Simulation summary

Formula & Space group & System & Method & Remark & Result \\
\hline
InAlSe$_3$ & No. 36 & - & an optimally tuned hybrid (PBE-based) & - & tuned percentage of short-range HF exchange 32.2 %; mean-square spread of the Wannier orbital chosen for optimal tuning 2.79 Å² \\
monoclinic monocalcium gallate & - & - & r2SCAN meta-GGA & - & elastic shear modulus 39 GPa; Young's modulus 102 GPa \\
Nb6NiIn & Pm-3 & - & r2SCAN meta-GGA & - & net spin moment 0.23 μ_B/atom \\
FeSbO3 & Cmc21 & - & r²SCAN+U, an upper bound & - & stabilisation energy of the polar phase relative to the non-polar reference 237.3 meV per atom; energy barrier for polarization reversal 237.3 meV per atom \\
Bi$_3$TaO$_7$ & No. 20 & - & r2SCAN meta-GGA & - & ε$_{elec}$ from r2SCAN 6.03 \\
BaSnO2S & P4/mmm & (001) surface & r²SCAN+rVV10 & perhaps lowered by a distortion & γ$_{surf}$ 0.53 J/m2 \\
SrRu2O6 & P-31m & - & r2SCAN meta-GGA & - & mass density 5.17 g/cm3; signed distance to the hull of all other phases (positive above) -46 meV per atom; crystal binding energy relative to isolated atoms 5.16 eV per atom \\
PrNiZnAl$_3$ & No. 187 & - & r2SCAN meta-GGA & 4f moments left out & net spin moment 0.00 μ_B/atom \\